Simulation summary

K2Al(CO3)(PO4) (P21/m) was studied in r2SCAN shifted to the HSE06 gap, where its long-wavelength refractive index equals 1.53, its optical dielectric constant equals 2.33, its n at 589 nm equals 1.54, its double refraction at long wavelengths equals 0.065, its birefringence at a wavelength of 589 nm equals 0.068 and its Abbe value equals 80. Within r2SCAN+rVV10 shifted to the HSE06 gap, RbS3Ta (P21/m) is found to have a long-wavelength refractive index of 2.47, an optical dielectric constant of 6.11, a n at 589 nm of 2.79, a double refraction at long wavelengths of 0.514, a birefringence at a wavelength of 589 nm of 0.898 and a direct absorption edge (α = 1 μm⁻¹) of 1.65 eV. Within r2SCAN+U shifted to the HSE06 gap, Sr3Fe2MoO9 (P-3m1) is found to have a long-wavelength refractive index of 2.26, an optical dielectric constant of 5.10, a n at 589 nm of 2.38, a double refraction at long wavelengths of 0.009, a birefringence at a wavelength of 589 nm of 0.010 and an Abbe value of 13. BrH2O2Pu (P21/m) was studied in r2SCAN shifted to the HSE06 gap, where its long-wavelength refractive index equals 1.88, its optical dielectric constant equals 3.55, its n at 589 nm equals 1.92, its double refraction at long wavelengths equals 0.063, its birefringence at a wavelength of 589 nm equals 0.070 and its Abbe value equals 38. Within r2SCAN shifted to the HSE06 gap, BiP3O9 (bismuth metaphosphate) (P21/c) is found to have a long-wavelength refractive index of 1.72, an optical dielectric constant of 2.96, a n at 589 nm of 1.74, a double refraction at long wavelengths of 0.017, a birefringence at a wavelength of 589 nm of 0.018 and an Abbe value of 50. AgCl6Li2Ni (P1) was studied in r2SCAN+U shifted to the HSE06 gap, where its long-wavelength refractive index equals 2.24, its optical dielectric constant equals 5.03, its n at 589 nm equals 2.46, its double refraction at long wavelengths equals 0.563, its birefringence at a wavelength of 589 nm equals 0.981 and its direct absorption edge (α = 1 μm⁻¹) equals 1.42 eV. Within r2SCAN+U shifted to the HSE06 gap, Rb2InMoF6 (Fm-3m) is found to have a long-wavelength refractive index of 1.69, an optical dielectric constant of 2.86, a n at 589 nm of 1.75, an Abbe value of 15, a direct absorption edge (α = 1 μm⁻¹) of 4.19 eV and a calculated absorption onset relative to the band gap of 0.02 eV. Within r2SCAN+rVV10 shifted to the HSE06 gap, Cs2Ag2PbBr6 (C2/m) is found to have a long-wavelength refractive index of 1.96, an optical dielectric constant of 3.84, a n at 589 nm of 2.05, a double refraction at long wavelengths of 0.070, a birefringence at a wavelength of 589 nm of 0.081 and an Abbe value of 13. Na3P2SbSr3 (P-62m) was studied in r2SCAN+rVV10 shifted to the HSE06 gap, where its long-wavelength refractive index equals 2.71, its optical dielectric constant equals 7.34, its n at 589 nm equals 3.29, its double refraction at long wavelengths equals 0.041, its birefringence at a wavelength of 589 nm equals 0.184 and its direct absorption edge (α = 1 μm⁻¹) equals 2.02 eV. Within r2SCAN+U+rVV10 shifted to the HSE06 gap, F6H8MoN2 (P-3m1) is found to have a long-wavelength refractive index of 1.57, an optical dielectric constant of 2.48, a n at 589 nm of 1.59, a double refraction at long wavelengths of 0.005, a birefringence at a wavelength of 589 nm of 0.011 and a direct absorption edge (α = 1 μm⁻¹) of 5.39 eV. spinel Co3Se4 (Fd-3m) was studied in r2SCAN shifted to the HSE06 gap, where its long-wavelength refractive index equals 4.08, its optical dielectric constant equals 16.7, its n at 589 nm equals 3.93, its direct absorption edge (α = 1 μm⁻¹) equals 1.81 eV, its calculated absorption onset relative to the band gap equals 0.62 eV and its direct absorption edge (α = 10 μm⁻¹) equals 1.85 eV. Within r2SCAN shifted to the HSE06 gap, Ag2VO2(AsO4) (P-1) is found to have a long-wavelength refractive index of 2.14, an optical dielectric constant of 4.60, a n at 589 nm of 2.25, a double refraction at long wavelengths of 0.187, a birefringence at a wavelength of 589 nm of 0.227 and an Abbe value of 13.